Simulation summary

Formula & Symmetry & Theory & Remark & Result & experiment \\
\hline
Li$_4$SiO$_3$(O$_2$) & P2$_1$/m & HSE & - & calculated band gap 6.10 eV & - \\
Li$_4$Sr$_3$Ge$_2$N$_6$ & C2/m & HSEsol & - & calculated minimum direct band gap 3.58 eV; mass per unit volume 4.59 g/cm³ & - \\
KIn(CN$_2$)$_2$ & C2/m & r²SCAN & - & formation energy from the elements -0.26 eV per atom & - \\
WTe2 & Pnnm & r2SCAN+rVV10 & - & mass per unit volume 10.24 g/cm³; energy above the lowest-energy combination of other phases 251 meV per atom; E$_{coh}$ 4.33 eV per atom; electronic density of states at the Fermi level N(E$_F$) 0.31 per eV per atom & WTe2 (orthorhombic, Pmn21): density 9.43 g/cm³ (298 K) \\
KFe$_3$SiO$_7$ & P312 & r²SCAN & - & magnetization M 0.00 μ_B/atom & - \\
NiAuF6 & R-3 & r2SCAN+U & - & calculated minimum direct band gap 0.94 eV & - \\
ZnNi$_3$Fe$_2$O$_8$ & R-3m & r²SCAN & the magnetic order is undecided & magnetization M 0.43 μ_B/atom & - \\
Li$_4$TiO$_4$ (lithium orthotitanate) & Cmcm & r²SCAN & - & mass per unit volume 2.61 g/cm³; energy above the lowest-energy combination of other phases -5 meV per atom; E$_{coh}$ 5.07 eV per atom & - \\
RbLu$_2$F$_7$ & Pmmn & HSE & - & calculated band gap 9.18 eV & - \\
Mn$_2$TcO$_4$ & Imm2 & r2SCAN+U & - & mass per unit volume 5.57 g/cm³ & - \\
NdMnNiGe$_2$ & I-4m2 & r²SCAN & - & mass per unit volume 7.55 g/cm³; energy above the lowest-energy combination of other phases 4 meV per atom; electronic density of states at the Fermi level N(E$_F$) 0.33 per eV per atom & - \\
Ni2Se3 & Cmc21 & r²SCAN & the magnetic order is undecided & largest atomic magnetic moment 0.25 μ_B; magnetization 0.00 T; Fermi-level spin polarization magnitude 0.0 %; magnetic energy difference ΔE = E$_{other}$ − E$_{FM}$ (lowest-energy other order) -1 meV per magnetic atom & - \\